First-principles data

clean Si(100)-p(2×2) surface with asymmetric dimers, C atom (in C2F3O2; bonded to 3 F and C) of reacted CF3COOH (split into C2F3O2 (on Si) and H (on Si)), surface coverage 0.85 nm⁻²
functional: r2SCAN ΔSCF on r2SCAN+rVV10 geometries
remark: not checked against measurements; other products may be lower
ΔBE_initial-state(C 1s) vs. C bonded to 3 F and C in CF3COOH(g): -0.67 eV

O(2×1)/Mo(110) with threefold-hollow adsorption at θ_O = 0.5, C atom (in C4H10Ga; bonded to 3 H and C; one of 2 alike) of reacted GaEt3 (split into C4H10Ga (on O) and C2H5 (on Mo)), surface coverage 0.89 nm⁻²
functional: r2SCAN ΔSCF on r2SCAN+rVV10 geometries
remark: not checked against measurements; other products may be lower
initial-state part of the C 1s shift (relative to C bonded to 3 H and C in gaseous GaEt3, after adding the adsorbate-free surface's work function): 1.15 eV

Ru(0001), with a full layer of H in fcc hollows, C atom (in C11H24N3Zr, which has no bond to the surface; bonded to 3 H and N; C-N 1.44 Å) of reacted ZrCp(NMe2)3 (turned into C11H24N3Zr (with H from the slab, with no bond to the surface)), coverage 0.99 per nm²
functional: r2SCAN ΔSCF on r2SCAN+rVV10 geometries
remark: not checked against measurements; other products may be lower
initial-state part of the C 1s shift (relative to C bonded to 3 H and N in gaseous ZrCp(NMe2)3, after adding the adsorbate-free surface's work function): 1.98 eV

clean TiN(100) surface, C atom (bonded to N and 2 C; 4.2 Å above the adsorbate-free surface's top heavy atom) of intact adsorbed benzotriazole, surface coverage 0.86 nm⁻²
functional: r2SCAN ΔSCF on r2SCAN+rVV10 geometries
remark: not checked against measurements
initial-state part of the C 1s shift (relative to C bonded to N and 2 C in gaseous benzotriazole, 1.36, 1.39 and 1.41 Å from its heavy neighbours, after adding the adsorbate-free surface's work function): -0.10 eV

amorphous HfO2 surface at a coverage of 6.7 OH per nm², C atom (bonded to O and 2 C; one of 2 alike) of intact adsorbed acetylacetone (enol), surface coverage 0.84 nm⁻²
functional: r2SCAN ΔSCF on r2SCAN+rVV10 geometries
remark: not checked against measurements; one small patch, and a learned potential made the glass
initial-state part of the C 1s shift (relative to C bonded to O and 2 C in gaseous Hacac, 1.25, 1.43 and 1.50 Å from its heavy neighbours): 0.85 eV

amorphous Al2O3 with 7.2 OH per nm², C atom (bonded to 2 O and C) of intact adsorbed tBuCOOH, coverage 0.90 per nm²
functional: r2SCAN ΔSCF on r2SCAN+rVV10 geometries
remark: not checked against measurements; one small patch, and a learned potential made the glass; the surface is metastable, as it has a lower form
initial-state part of the C 1s shift (relative to C bonded to 2 O and C in gaseous tBuCOOH): 1.41 eV